Calculated properties

Q: What does r2SCAN give for BaTeF6 [Fdd2, no. 43]?
A: The maximum thickness-shear-mode (TSM) coupling coefficient k² is 5.7 %, the largest effective transverse piezoelectric coefficient of a clamped film is 0.31 C/m² and the maximum harvesting FOM (e_31,f)²/(ε_0ε_r) is 1.3 GPa.